Calculated properties

crystal & space group & system & method & remark & result & measured \\
\hline
alpha-PbO2-type germanium oxide & - & - & r2SCAN for the defects, against the other code's G0W0 band edges & - & p-type Fermi-level pinning energy relative to the G₀W₀ valence band maximum 1.39 eV; n-type pinning energy below the G0W0 conduction band minimum -1.12 eV & - \\
Al$_{2}$Te$_{3}$ (aluminium telluride) & C2/m, No. 12 & - & G0W0 with spin-orbit coupling & - & theoretical band gap 2.38 eV & Al2Te3 (phase not stated): band gap = 2.5 eV \\
TlHf$_{21}$Sb$_{13}$N$_{15}$ & R3, No. 146 & (0001) surface plane, slab: large & RPBE & - & H adsorption energy (RPBE) -0.28 eV & - \\
AgCd$_{3}$InTeSe$_{4}$ & Cm, No. 8 & - & r2SCAN+rVV10 & - & enthalpy of formation -0.56 eV atom⁻¹ & - \\
Be$_{3}$Hg$_{2}$Si$_{5}$As$_{10}$ & I$\bar{4}$, No. 82 & (120) surface plane & r2SCAN+rVV10 & - & surface energy γ 1.01 J/m² & - \\
Ba15PbThSn15O48 & P1 & - & B3LYP & - & theoretical band gap 1.73 eV & - \\
Zn$_{3}$Ga$_{4}$Al$_{3}$Ge$_{3}$N$_{13}$ & P6$_{3}$, No. 173 & - & hybrid DFT (HSE06) & - & theoretical band gap 3.05 eV & - \\
GaTh$_{2}$Hf$_{3}$N$_{3}$ & Cmcm, No. 63 & (130) surface plane & DFT (r2SCAN) & - & surface energy γ 1.51 J/m² & - \\
Eu$_{2}$Pd$_{6}$Si & R$\bar{3}$m, No. 166 & (10$\bar{1}$1) surface plane & RPBE & on (10−11), next to Eu and Pd & RPBE energy of CO$_{2}$ fragments coadsorbed on neighboring sites 0.42 eV & - \\
SrCa$_{2}$SnTe$_{4}$ & Fmm2, No. 42 & (110) surface plane & DFT (r2SCAN) & - & surface energy γ 0.60 J/m² & - \\
Al$_{7}$Cr$_{3}$Te$_{14}$ & P$\bar{3}$, No. 147 & species: Te, start: crystal & r2SCAN+rVV10 & - & gravimetric tellurium release capacity 83.8 % & - \\
Ba$_{6}$La$_{3}$Cu$_{6}$Ta$_{3}$O$_{25}$ & Pmmm, No. 47 & - & DFT (r2SCAN) & - & total magnetic moment per atom 0.00 μB per atom & - \\